First-principles data

Calculations on a surface Si atom (bonded to Si and 2 Ge, and to F of the adsorbate; 0.5 Å below the adsorbate-free surface's top heavy atom; one of 2 alike) beside reacted WF6 (split into F5W (on Ge and Si) and F (on Si)) on buckled-dimer Si₀.₅Ge₀.₅(100)p(2×2) surface without adsorbates (0.82 nm⁻² coverage) with r2SCAN+rVV10 (remark: one random arrangement of the alloy; other products may be lower) yield a d_Si-Si of 2.36 Å, a shortest Si–Ge bond length of 2.41 Å, a longest Si–Ge bond length of 2.46 Å and a Si–F bond length to the adsorbate of 1.61 Å.
Calculations on a surface Si atom (bonded to Si and 4 Ti, and to Sn of the adsorbate; level with the adsorbate-free surface's top heavy atom; one of 2 alike) beside reacted SnCl4 (split into Cl2Sn (on Si and Ti) and 2 × Cl (on Ti)) on pristine (001) facet of C54-type TiSi₂ (0.64 nm⁻² coverage) with r2SCAN+rVV10 (remark: the thin slab distorts; the surface is metastable, as it has a lower form; other products may be lower) yield a d_Si-Si of 2.55 Å, a shortest Si–Ti bond length of 2.59 Å, a longest Si–Ti bond length of 2.91 Å and a Si–Sn bond length to the adsorbate of 2.72 Å.
With r2SCAN+rVV10, we obtain for a surface Si atom (bonded to 3 Si, and to Cl of the adsorbate; 0.2 Å above the adsorbate-free surface's top heavy atom) beside reacted SiCl4 (split into Cl3Si (on Si) and Cl (on Si)) on bare Si(111) reconstructed 2×2 with adatoms and rest atoms (0.65 nm⁻² coverage) (remark: the real surface's full reconstruction is left out; other products may be lower) a d_Si-Si of 2.46 Å and a Si–Cl bond length to the adsorbate of 2.07 Å.